1. VCr3 (space group Immm): DFT (PBEsol) density of electronic states g(E) within roughly 0.4 eV on either side of the Fermi level 0.607 states/eV per atom, highest Γ-point phonon frequency of the simulation cell 344.2 cm-1